Computed values

formula & space group & case & method & result \\
\hline
Cd₅Hg₂S₆Se & Imm2 & ε_[100] = +2%, uniaxial & Stillinger-Weber (force field) & strain energy 2.781 meV/atom; σ (uniaxial, tension positive) 1.750 GPa \\
SnSi₃ & Pmmn & (010) plane strained biaxially by -2.25%, remaining dimensions unchanged & DFT (PBEsol) & strain energy 14.62 meV/atom; direction-averaged in-plane stress σip (positive for tension) -4.566 GPa \\